Calculated properties

## BiAlSb2S6 [R3m]
SevenNet-l3i5+D3(BJ) (machine-learned potential) results
C44: 20.25 GPa
isotropic Poisson ratio (VRH): 0.398